First-principles data

At the DD-PBE0 on HSE06 geometries level, Ir on Si's site in 3C-SiC (space group F-43m) (3C polytype, charge 0, spin 1/2, about Cs symmetry, nucleus: C with 3 Si at 1.87 to 1.91 Å and 1 Ir at 2.00 Å, 2.0 Å from the atom with the most spin) (remark: probably depends on the cell's size) shows a carbon-13 contact hyperfine coupling of -0.09 MHz, an axial component b of the carbon-13 hyperfine tensor (A∥ = a + 2b) of 5.19 MHz and a Voronoi spin population of the atom of 0.054 electrons. At the LAK on r²SCAN+rVV10 geometries level, 2H-MoSe2 (P63/mmc) with Fe on 4.17% of the Mo sites (6.7×10²⁰ cm⁻³) (bulk layered crystal, periodic array of neutral dopants, at the undoped r2SCAN+rVV10 lattice, site symmetry mm2, no spin-orbit coupling) (remark: not checked against measurements; another form is close in energy, and other methods may prefer it) shows an energy of the conduction valley at 0.25 of the way from K to H relative to the band edge in the undoped host of 0.172 eV, a Δ(E_valley − E_CBM) on doping for the conduction valley at fraction 0.25 from K toward H of -0.032 eV, a depth of the valence valley at K below the valence band edge in the undoped host of 0.313 eV and a Δ(E_VBM − E_K) of the valence valley at K on doping of 0.078 eV.